DFT results

Q: What does r2SCAN+rVV10 and r2SCAN give for CaSb2F8 (space group C2/m)?
A: The electron polaron coupling constant α is 5.28, the electron-polaron binding energy Eb is 240 meV, the Fröhlich coupling constant α for holes is 12.1 and the mean energy of the longitudinal polar phonons is 42 meV.

Task: estimate the r2SCAN with spin–orbit coupling result for holes in SrCa4Te5 (space group I4/mmm).
Answer: S at carrier concentration 1e+18 cm⁻³ and T = 900 K 595 μV/K, S at carrier concentration 1e+19 cm⁻³ and T = 900 K 398 μV/K, S at carrier concentration 1e+20 cm⁻³ and T = 900 K 208 μV/K and S at carrier concentration 1e+21 cm⁻³ and T = 900 K 73 μV/K

Q: What does r2SCAN+rVV10 give for β-MgCl2 (space group P-3m1) (at 300 K)?
A: The upper cut-off frequency enclosing 50% of the integrated spectral thermal conductivity κ(ω) is 86 cm-1 and the upper cut-off frequency enclosing 90% of the integrated spectral thermal conductivity κ(ω) is 175 cm-1.

Task: estimate the r2SCAN+rVV10 result for S2SeY2 (space group No. 71) (at a temperature of 600 K).
Answer: lattice thermal conductivity along the a axis 4.8 W/m-K, lattice thermal conductivity κl in the b direction 3.8 W/m-K and c-axis phonon thermal conductivity kph 2.4 W/m-K

Q: What does r2SCAN give for IrLaP (space group No. 109)?
A: The pressure coefficient dω/dp of the highest optical phonon is 4.4 cm-1/GPa, the mode Grüneisen parameter γ of the highest optical phonon is 1.82, the min. Grüneisen γ (modes ≥ 50 cm-1) is 0.83 and the bulk modulus (K) is 137 GPa.

Task: estimate the r2SCAN+U result for Mn2O14P4Si (space group No. 15).
Answer: mean phonon frequency ⟨ω⟩ for Mn atoms 184 cm-1, mean phonon frequency ⟨ω⟩ for Si atoms 613 cm-1, mean phonon frequency ⟨ω⟩ for P atoms 645 cm-1 and mean phonon frequency ⟨ω⟩ for O atoms 529 cm-1

Task: estimate the r2SCAN result for BaMgSi (space group No. 62) (at a temperature of 600 K).
Answer: 3rd-order/2nd-order force ratio in percent for thermal displacements with classical statistics 26, percent 4-phonon contribution to τ⁻¹ of heat-carrying phonons 15 and percentage of lattice thermal conductivity from wave-like tunnelling 14

Q: What does r2SCAN with spin–orbit coupling give for n-type conduction in lanthanum diphosphide (space group No. 9) (remark: The undoped crystal's own electrons and holes change the coefficient by 10 μV/K or more up to 10¹⁸ per cm³ at 900 K, and the second set's often at heavier doping and lower temperature too. Those values hang on the gap, and on giving electrons and holes the same relaxation time. r2SCAN usually makes a gap too narrow. HSE06 gives these bands a gap of 1.02 eV)?
A: The (S²σ/τ)_max at T = 300 K subject to abs(S) ≥ 100 μV/K is 3.4 ×10¹⁰ W/(m K² s) and the (S²σ/τ)_max at T = 600 K subject to abs(S) ≥ 100 μV/K is 10 ×10¹⁰ W/(m K² s).

Task: estimate the r2SCAN result for UCo (space group I213).
Answer: DOS(EF) (with SOC) 1.24 per eV per atom

Q: What does r2SCAN give for La2MgO6Ru (space group No. 148) (at a temperature of 300 K)?
A: The frequency at which the normalised accumulated lattice thermal conductivity for 100 nm crystallites reaches 50% is 83 cm-1 and the frequency at which the normalised accumulated lattice thermal conductivity for 100 nm crystallites reaches 90% is 476 cm-1.

Q: What does HSE06 give for SnGeO3 (space group R-3)?
A: The ε∞ is 3.72, the n is 1.93, the birefringence δ is 0.006, the below-bandgap Fresnel reflectance is 0.101 and the optical polarizability is 9.49 Å³ per formula unit.

Task: estimate the r2SCAN with spin–orbit coupling result for holes in the valence band of Ge5La2Ru3 (space group No. 72) (remark: The undoped crystal's own electrons and holes change the coefficient by 10 μV/K or more up to 10²¹ per cm³ at 300 K, up to 10²¹ at 600 K and up to 10²¹ at 900 K, and the second set's often at heavier doping and lower temperature too. Those values hang on the overlap, and on giving electrons and holes the same relaxation time. HSE06 gives these bands no gap).
Answer: S at carrier concentration 1e+18 cm⁻³ and T = 300 K 21 μV/K, S at carrier concentration 1e+19 cm⁻³ and T = 300 K 22 μV/K, S at carrier concentration 1e+20 cm⁻³ and T = 300 K 27 μV/K and S at carrier concentration 1e+21 cm⁻³ and T = 300 K 23 μV/K

Q: What does r2SCAN+U give for GdO5Ti2 (space group No. 55)?
A: The maximum phonon frequency is 850 cm-1, the maximum longitudinal phonon frequency at the Gamma point is 850 cm-1, the first moment of the normalized phonon density of states is 359 cm-1, the θD (from mean phonon frequency) is 688 K, the width of the largest phonon bandgap is 45 cm-1 and the zero-point vibrational energy is 66.7 meV/atom.

Task: estimate the r2SCAN+U result for NiFeGaO4 (space group Imma) (at 600 K).
Answer: 3rd-order/2nd-order force ratio in percent for thermal displacements with classical statistics 23, percent 4-phonon contribution to τ⁻¹ of heat-carrying phonons 7 and percentage of lattice thermal conductivity from wave-like tunnelling 6

Q: What does r2SCAN+rVV10 give for In2S2Se2Zn (space group No. 5) (remark: without LO-TO splitting)?
A: The maximum zone-center phonon frequency (no LO-TO splitting) is 316 cm-1.

Q: What does r2SCAN give for Y8C3O (space group R-3m)?
A: The resistivity ρ at 300 K is 46 μΩ-cm.